Simulation summary

PET-OMat-S (machine-learned potential) gives Ti4LiCu (Cmmm) a wavenumber of the lowest-lying optical phonon at the Brillouin zone centre (negative if imaginary) of 126.8 cm-1. PET-MAD-S 1.6 (machine-learned potential) gives HfTiN (P4/nmm) a wavenumber of the lowest-lying optical phonon at the Brillouin zone centre (negative if imaginary) of 116.1 cm-1. DFT (PBEsol) predicts that LaCuSn (P63mc) (on the lattice of LaAuSn) has a wavenumber of the lowest-lying optical phonon at the Brillouin zone centre (negative if imaginary) of 65.17 cm-1. r2SCAN meta-GGA gives Zr3N (P6322) a wavenumber of the lowest-lying optical phonon at the Brillouin zone centre (negative if imaginary) of 102.8 cm-1.